Computed values

We ran GGA-PBEsol on Ru substituting for In (Ru(In)) in In2CdO4 [I41/amd, #141] (1 out of 8) (remark: doubtful: the moment doesn't fit the electron count, so bands are partly filled on this k-mesh) and found that its calculated widest gap near the Fermi level is 1.185 eV and its calculated gap between filled and empty levels is 0.000 eV.

We ran r²SCAN+SOC on Cu4BaAs2 [R-3m, #166] and found that its density of states within about 0.4 eV of the Fermi level is 0.244 states/eV per atom.

We ran GGA-PBEsol on a neutral Zn vacancy defect (Vac(Zn)) (5-fold site) in Zn5AuY2 [P21/m, #11] (32 atoms per supercell) and found that its density of states within about 0.4 eV of the Fermi level is 0.559 states/eV per atom.

When Cl substituting for O (site 3 of 4) in Mg3Zn4O7 [C2] (1 in 14) is calculated with HSE, the calculated widest gap near the Fermi level is 3.163 eV and the calculated gap between filled and empty levels is 0.000 eV.

When Sr3Au2Sn2 [C2/m] is calculated with HISS, the density of states within about 0.4 eV of the Fermi level is 0.360 states/eV per atom.

When the (11-20) surface of Hf4InC2As [P-6m2] (8.3 Å film) is calculated with PET-MAD-S 1.6 (machine-learned potential), the surface energy is 2.31 J/m2.

We ran r²SCAN on Ga4Ge2SeS [I-4] and found that its volume is 23.0 Å³/atom.

We ran PBEsol+DMFT on a (0 1 0)-oriented surface of Ti2CoS4 [C2/m, #12] (thickness t = 5.0 Å) and found that its largest lasting moment of a d shell in the paramagnet is 1.404 μB and its largest instantaneous moment of a d shell is 1.769 μB.

When a (11-20)-oriented surface of ZnK4Sb2 [R-3m, #166] (thickness t = 8.9 Å) is calculated with HSE12 (remark: doubtful: it includes the strain energy of another functional's geometry), the surface energy is 0.27 J/m2.

When a (1 0 0)-oriented surface of ordered InP0.6As0.4 [C2, #5] (thickness t = 14.1 Å) is calculated with r²SCAN, the ionization potential is 4.63 eV.

When Ru2Mo [P63/mmc, #194] is calculated with r²SCAN, the density of states within about 0.2 eV of the Fermi level is 0.910 states/eV per atom.

When ZnAl5Y4 [Amm2, #38] is calculated with r²SCAN, the mean distance from Zn to its 2 nearest neighbours is 2.581 Å.

When Zr substituting for Pb (Zr(Pb)) in PbO2 [Pnma, #62] (1 out of 8) is calculated with WC (remark: doubtful: the average over energy may be far from the value at the Fermi level itself, and can even change the other way), the density of states within about 0.4 eV of the Fermi level is 0.438 states/eV per atom.

We ran GGA-PBEsol on Pb2CGe [R3m, #160] and found that its density of states within about 0.2 eV of the Fermi level is 0.262 states/eV per atom and its mean Fermi velocity is 5.623 10⁵ m/s.

When a (10-10)-oriented surface of In3Pd2PtY3 [P-62m, #189] (thickness t = 13.1 Å) is calculated with GAM, the calculated band gap is 0.00 eV.

When W substituting for Sc (W(Sc)) (site 1 of 3) in Sc7P3 [P63mc, #186] (1 out of 28) is calculated with vdW-DF2 (remark: doubtful: it includes the strain energy of another functional's geometry), the substitution energy is 0.93 eV.

We ran r²SCAN+D3(BJ) on I substituting for Te (I(Te)) in CuNa5O2Te [P4/mmm, #123] (1 out of 4) and found that its net spin moment of the cell is 1 μB and its largest spin moment on one atom is 0.020 μB.

When a neutral Si vacancy defect (Vac(Si)) (site 3 of 3) in GaRh3La2Si4 [P-4m2, #115] (30 atoms per supercell) is calculated with r²SCAN, the density of states within about 0.4 eV of the Fermi level is 0.548 states/eV per atom.

We ran GGA-PBEsol on Cd11AlFe2 [Cm, #8] and found that its magnetic moment is 0.27 μB/atom.

When Sb substituting for Te (Sb(Te)) (site 1 of 2) in InScTe2 [R3m, #160] (1 out of 14) is calculated with HSE, the density of states within about 0.4 eV of the Fermi level is 0.100 states/eV per atom.

When the (010) surface of SbAs2Se6 [C2/c] (10.4 Å film) is calculated with GGA-PBEsol, the work function is 5.33 eV.

When Co2MnV [Fm-3m, #225] is calculated with r²SCAN, the magnetic moment is 1.48 μB/atom.

We ran r²SCAN+D3(BJ) on a 2D form of SnZrS2Se2 [Cm, #8] (1-layer slab) (remark: doubtful) and found that its electron affinity is 6.23 eV.

We ran GGA-PBEsol on a (1 0 1)-oriented surface of CuCsF3 [P4/mbm, #127] (thickness t = 10.0 Å) (remark: doubtful) and found that its electron affinity is 5.41 eV.

We ran rVV10 on As2SO [P-1, #2] and found that its formation energy is -0.43 eV/atom.

When a (10-10)-oriented surface of SnPd6Te2 [P-62m, #189] (thickness t = 6.4 Å) is calculated with LDA, the calculated band gap is 0.00 eV.

We ran HSE on a neutral Se vacancy (site 1 of 3) in ZnGa2SSe3 [P1] (35-atom cell, from the pure elements) (remark: doubtful: it includes the strain energy of another functional's geometry) and found that its formation energy is 2.68 eV.

We ran GGA-PBEsol on a thin (110)-oriented layer of ZrMnSrN3 (film thickness ~9 Å, plane indexed on the ordered lattice, Ca replacing the outermost Sr atoms) and found that its electron affinity is 3.19 eV.

When a (1 0 0)-oriented surface of In3MgSr [I-4m2, #119] (thickness t = 7.0 Å) is calculated with WC, the work function is 3.37 eV.

We ran r²SCAN on NiRh2Ge [Fm-3m, #225] and found that its density of states within about 0.4 eV of the Fermi level is 0.881 states/eV per atom, its spin polarisation near the Fermi level is -65.75 % and its largest spin moment on one atom is 0.833 μB.

In the lab, VB (Cmcm) shows a band gap of 0 eV (metallic, no gap). We ran PBEsol+DMFT on VB [I41/amd, #141] and found that its calculated band gap is 0.00 eV.

We ran HISS on a 2D form of La2SeF2Cl2 [R-3m, #166] (2-layer stack) and found that its calculated band gap is 4.13 eV.